First-principles data

At the r²SCAN level, a (0001)-oriented surface of Re$_{2}$C (space group P6$_{3}$/mmc) shows a surface energy of 3.69 J/m2.

At the r²SCAN level, the (112) surface of MnGaN2 (space group I-42d) shows a surface energy of 1.36 J/m2.

At the r²SCAN level, a (103)-oriented surface of Cu$_{2}$LaSi$_{2}$ (space group I4/mmm) shows a surface energy of 1.24 J/m2.

According to r²SCAN, the (010) surface of WSi3 (space group Cmcm) has a surface energy of 0.95 J/m2.

According to r²SCAN, a (110)-oriented surface of alumotantite (TaAlO$_{4}$) has a surface energy of 1.41 J/m2.

According to r²SCAN, a (0001)-oriented surface of Mo$_{4}$V$_{2}$N$_{7}$ (space group P6$_{3}$/mcm) has a surface energy of 2.58 J/m2.

At the r²SCAN level, a (210)-oriented surface of Ag$_{2}$S (space group Pn$\bar{3}$m) (remark: perhaps lowered by a distortion) shows a surface energy of 0.26 J/m2.

According to r²SCAN, a (0001)-oriented surface of Ga$_{2}$Ti$_{3}$Mg$_{2}$C$_{2}$ (space group P$\bar{3}$m1) has a surface energy of 0.53 J/m2.

According to r²SCAN+rVV10, the (100) surface of Cs4Ca3I10 (space group I4/mmm) has a surface energy of 0.20 J/m2.

According to r²SCAN, the (10-1) surface of SrAl2O4 (space group C2) has a surface energy of 1.56 J/m2.

According to r²SCAN, a (210)-oriented surface of Ir$_{2}$AlO$_{6}$ (space group P4$_{2}$/mnm) has a surface energy of 2.09 J/m2.

At the r²SCAN level, the (10-12) surface of Ba2SrMg2Cu2P4 (space group P-3m1) shows a surface energy of 0.65 J/m2.